Simulation summary

| formula | space group | system | method | remark | result |
|---|---|---|---|---|---|
| CsHSe | Pm | - | HSE06+BSE | - | electron–hole binding energy of the lowest direct excitonic state 0.661 eV; E_opt (first bright exciton) 2.877 eV; refractive index at 589 nm including excitonic effects 2.105 |
| Ga4AlP2As3 | R3m | - | HISS | - | calculated smallest valence-to-conduction band gap at the same k-point 2.299 eV |
| Bi₂Cu₂O₂SSe | P4mm | uniaxially strained by +2.4% along [001] | HSE06+D3(BJ) | without LO-TO splitting | highest Γ-point phonon frequency 462 cm^-1 |
| chalcopyrite BeSiAs2 | I-42d | - | PET-OMAD-S (machine-learned potential) | without LO-TO splitting | highest Γ-point phonon frequency 558 cm^-1 |
| KB₂AsO₆ | R3̄ | - | DFT (PBEsol) | - | lowest zone-centre optic mode frequency (negative when imaginary) 116.9 cm^-1; mean electronic dielectric constant ε_∞ 3.038; zero-frequency electronic refractive index (directional average) 1.743; signed birefringence (n_ε − n_ω) -0.242 |
| Sn₃Si₂Ge | Imm2 | -1.5% (001) biaxial strain | r2SCAN meta-GGA | without LO-TO splitting | highest Γ-point phonon frequency 393 cm^-1 |
| SrKCO₃F | P6̄m2 | biaxially strained by -3% in the (0001) plane, cell otherwise fixed | DFT (PBEsol) | - | strain energy 14.10 meV atom⁻¹; mean in-plane stress σ_∥ (positive = tensile) -4.723 GPa |
| ZnAg₃CuHf | R3m | - | HSE06 hybrid DFT | - | lowest zone-centre optic mode frequency (negative when imaginary) -32.79 cm^-1 |